Ba2W3O10 (C2/m), (001) surface, ending in half a plane of O over WO2 / r2SCAN+U / occupied surface-state energy referenced to the valence band top 0.11 eV / scalar surface stress ½ Tr f (positive if tensile) 1.0 N/m
CdZn3Te4 (P-43m) / r2SCAN+rVV10 with HSE06 band edges / p-type pinning energy E_pin(p) − E_VBM -0.52 eV / n-type doping limit below the CBM 0.24 eV
CdGaPS (R3m), In on Cd's site / HSE06 / (+/0) level relative to the valence band maximum 2.11 eV / (+/0) level's depth below the conduction band minimum 0.02 eV
AlLaZn2(001) (Cmcm, #63), half a layer of Zn termination above Zn / r²SCAN / WF 3.77 eV
C15 Laves phase BaPt2(111), half a layer of Pt termination above Ba / r²SCAN / scalar surface stress ½ Tr f (positive if tensile) 2.7 N/m
zinc-blende GaAs (F-43m), N on As's site next to a vacancy of Ga / r²SCAN / energy of the lowest-lying structure found with net charge -3 and pair distance 4.7 Å, referenced to the closest pair 0.54 eV
monoclinic HfO2 (P21/c), vacancy of Hf next to interstitial Li / HSE06 (remark: the host may rearrange around v_Hf–Li_i(+2); a lower state of v_Hf–Li_i(+2) may be missing; v_Hf(+1) can rearrange into a lower defect; the host may rearrange around v_Hf(+1); a lower state of v_Hf(+1) may be missing) / binding energy (Fermi level at the host's own trapped hole's level, isolated defects minus complex) 1.59 eV
InTe (indium(II) telluride) (R-3m, #166), As_Te / HSE06 / (0/−) level relative to the valence band maximum 0.03 eV / (0/−) level's depth below the conduction band minimum 0.93 eV
Ge2LaRu2 (I4/mmm, #139) / r²SCAN / d_NN(Ru–Ge) 2.44 angstrom / d_NN(La–Ru) 3.33 angstrom
NaYO2 (C2/c), (001) surface, ending in O over NaY, from the bulk band edges / r²SCAN / conduction band minimum below the vacuum level -0.17 eV
F6MnW(01-12) (R-3, #148), F termination above 2 F / r2SCAN+U / E_surf 0.32 J m-2
MgTe0.25Se0.75 (P6_3mc, #186), disordered solid solution / HSE06 / calculated electronic band gap 3.17 eV